Computed values

| Compound | Space group | Theory | Thermoelectric power for 10²¹ holes/cm³ at 600 K assuming a relaxation time inversely proportional to the density of states [μV/K] |
|---|---|---|---|
| Cu2CdSiS4 | Pc | Boltzmann transport with scattering in proportion to the density of states (r²SCAN's bands fitted to HSE06's, with spin-orbit coupling) | 66 |